DFT results

Within PET-MAD-S 1.6 (machine-learned potential), orthorhombic PbCl₂ is found to have a ΔE_f of -1.41 eV per atom. When it is measured, the formation enthalpy is -1.242 eV/atom (PbCl2 structure).

Within WC, GaAlAg₂Te₄ in I4̄ (remark: doubtful: it includes the strain energy of another functional's geometry) is found to have a ΔE_f of -0.25 eV per atom.

Within PBE+D3(BJ), a sheet of 3R-WS2 in R3m (1 layer) is found to have a ΔE_f of -0.85 eV per atom.

In2GaAl3As6 in Cm was studied in PET-OMat-S (machine-learned potential), where its ΔE_f equals -0.35 eV per atom.